Relaxed structures from a DFT study of Ru(EtCp)2 adsorbed on Co(0001), with a full layer of H in fcc hollows

They can include metastable forms and reference structures, such as a clean host or a free molecule. Learned potentials proposed many of the starting structures, and made any amorphous part.

A slab (C14Co64H34Ru, net moment 115.7 μB), relaxed in r2SCAN+rVV10 with the first 32 atoms held:
113
Lattice="9.8533 0 0 -4.9267 8.5332 0 0 0 31" pbc="T T F"
Co 0 1.422 5
Co 2.463 1.422 5
Co 4.927 1.422 5
Co 7.39 1.422 5
Co -1.232 3.555 5
Co 1.232 3.555 5
Co 3.695 3.555 5
Co 6.158 3.555 5
Co -2.463 5.689 5
Co 0 5.689 5
Co 2.463 5.689 5
Co 4.927 5.689 5
Co -3.695 7.822 5
Co -1.232 7.822 5
Co 1.232 7.822 5
Co 3.695 7.822 5
Co 1.232 0.711 7.001
Co 3.695 0.711 7.001
Co 6.158 0.711 7.001
Co 8.622 0.711 7.001
Co 0 2.844 7.001
Co 2.463 2.844 7.001
Co 4.927 2.844 7.001
Co 7.39 2.844 7.001
Co -1.232 4.978 7.001
Co 1.232 4.978 7.001
Co 3.695 4.978 7.001
Co 6.158 4.978 7.001
Co -2.463 7.111 7.001
Co 0 7.111 7.001
Co 2.463 7.111 7.001
Co 4.927 7.111 7.001
Co -0.026 1.436 9.052
Co 2.439 1.435 9.053
Co 4.902 1.437 9.057
Co 7.364 1.436 9.055
Co -1.257 3.568 9.053
Co 1.207 3.569 9.052
Co 3.671 3.568 9.055
Co 6.133 3.569 9.056
Co -2.489 5.702 9.053
Co -0.025 5.703 9.053
Co 2.44 5.702 9.053
Co 4.902 5.702 9.053
Co -3.72 7.836 9.052
Co -1.256 7.836 9.053
Co 1.206 7.837 9.056
Co 3.67 7.836 9.052
Co 1.205 0.728 11.026
Co 3.676 0.726 11.039
Co 6.132 0.725 11.041
Co 8.595 0.726 11.034
Co -0.024 2.854 11.034
Co 2.44 2.852 11.036
Co 4.901 2.859 11.046
Co 7.365 2.857 11.038
Co -1.257 4.991 11.026
Co 1.206 4.996 11.031
Co 3.676 4.988 11.031
Co 6.131 4.995 11.043
Co -2.492 7.121 11.03
Co -0.021 7.125 11.041
Co 2.434 7.123 11.034
Co 4.906 7.122 11.033
H 2.448 0.01 11.943
H 9.826 0.006 11.948
H -0.025 4.277 11.945
H 2.446 4.28 11.945
H -1.254 6.412 11.948
H 3.674 6.411 11.946
H 4.904 0.009 11.974
H 7.369 0.011 11.957
H 1.208 2.147 11.965
H 3.671 2.143 11.973
H 6.139 2.145 11.97
H 8.603 2.147 11.962
H 4.906 4.28 11.974
H 7.367 4.281 11.956
H 1.207 6.407 11.972
H 6.136 6.415 11.972
H 1.286 0.373 13.855
H 1.25 4.034 13.868
H 8.443 0.785 14.128
H -1.439 3.582 14.165
H -1.223 6.098 14.376
H 3.755 6.804 14.354
H 2.073 7.321 14.519
H -2.897 5.568 14.564
C 1.21 0.379 14.931
C 1.185 4.02 14.945
C -1.9 5.52 15.01
C 3.064 7.38 14.976
C 8.461 0.296 15.108
C -1.418 4.074 15.144
H 3.353 0.377 15.584
H 3.332 4.033 15.58
C -0.014 0.387 15.675
H 7.766 0.853 15.745
C -0.033 3.996 15.699
C 2.306 0.383 15.847
H 7.752 3.514 15.789
C 2.288 4.018 15.851
H -1.943 6.012 15.983
H 3.013 6.893 15.952
Ru 1.125 2.195 16.137
C 0.341 0.387 17.063
C 0.334 3.987 17.084
C 1.767 0.386 17.17
C 1.76 4 17.179
H 9.496 0.388 17.887
H -0.358 3.972 17.913
H 2.336 0.387 18.087
H 2.337 3.994 18.091

A slab (C14Co64H34Ru, net moment 115.7 μB), relaxed in r2SCAN+rVV10 with the first 32 atoms held:
113
Lattice="9.8533 0 0 -4.9267 8.5332 0 0 0 31" pbc="T T F"
Co 0 1.422 5
Co 2.463 1.422 5
Co 4.927 1.422 5
Co 7.39 1.422 5
Co -1.232 3.555 5
Co 1.232 3.555 5
Co 3.695 3.555 5
Co 6.158 3.555 5
Co -2.463 5.689 5
Co 0 5.689 5
Co 2.463 5.689 5
Co 4.927 5.689 5
Co -3.695 7.822 5
Co -1.232 7.822 5
Co 1.232 7.822 5
Co 3.695 7.822 5
Co 1.232 0.711 7.001
Co 3.695 0.711 7.001
Co 6.158 0.711 7.001
Co 8.622 0.711 7.001
Co 0 2.844 7.001
Co 2.463 2.844 7.001
Co 4.927 2.844 7.001
Co 7.39 2.844 7.001
Co -1.232 4.978 7.001
Co 1.232 4.978 7.001
Co 3.695 4.978 7.001
Co 6.158 4.978 7.001
Co -2.463 7.111 7.001
Co 0 7.111 7.001
Co 2.463 7.111 7.001
Co 4.927 7.111 7.001
Co -1.257 3.57 9.05
Co -0.025 1.436 9.051
Co 2.439 1.437 9.055
Co 4.902 1.438 9.056
Co 7.364 1.437 9.052
Co 1.207 3.57 9.053
Co 3.669 3.571 9.056
Co 6.131 3.571 9.054
Co -2.49 5.704 9.052
Co -0.024 5.705 9.051
Co 2.439 5.704 9.055
Co 4.9 5.704 9.055
Co -3.721 7.837 9.054
Co -1.258 7.837 9.055
Co 1.207 7.838 9.055
Co 3.67 7.836 9.054
Co 1.208 0.73 11.032
Co 3.676 0.725 11.04
Co 6.133 0.724 11.042
Co 8.593 0.724 11.028
Co -0.021 2.857 11.03
Co 2.437 2.857 11.04
Co 4.899 2.861 11.04
Co 7.362 2.861 11.026
Co -1.256 4.992 11.022
Co 1.207 4.992 11.032
Co 3.672 4.993 11.039
Co 6.13 4.995 11.04
Co -2.493 7.124 11.035
Co -0.023 7.13 11.037
Co 2.439 7.126 11.038
Co 4.905 7.121 11.038
H 9.835 0.008 11.947
H 8.595 2.156 11.939
H -0.022 4.274 11.947
H 7.364 4.277 11.948
H -1.253 6.418 11.948
H 2.444 0.012 11.952
H 4.909 0.011 11.977
H 7.367 0.013 11.966
H 1.206 2.148 11.969
H 3.67 2.145 11.969
H 6.137 2.148 11.955
H 2.444 4.281 11.959
H 4.907 4.279 11.971
H 1.206 6.407 11.958
H 3.674 6.415 11.964
H 6.138 6.412 11.976
H -1.317 5.006 13.808
H 9.114 1.116 13.854
H 1.309 4.244 14.167
H 1.425 0.109 14.292
H 6.483 1.513 14.279
H 1.238 6.756 14.433
H 1.664 1.825 14.626
H 2.87 6.119 14.656
C 8.63 1.162 14.817
C -1.296 4.911 14.883
C 7.236 1.376 15.041
C 1.739 0.824 15.057
C 1.86 6.125 15.073
C 1.287 4.707 15.159
H 2.788 0.623 15.281
H 6.402 5.126 15.45
C -0.118 4.705 15.669
H 1.915 4.089 15.808
C -2.425 4.981 15.752
Ru -1.503 3.015 15.962
C -0.568 1.021 16.079
H 1.901 6.597 16.057
C 0.877 0.697 16.308
C 7.017 1.367 16.452
H -3.981 8.202 16.685
H 6.068 1.499 16.948
C -0.533 4.649 17.037
C 8.279 1.156 17.089
H 1.268 1.337 17.105
C -1.952 4.816 17.091
H 0.122 4.507 17.885
H -2.559 4.818 17.984
H 8.449 1.095 18.154
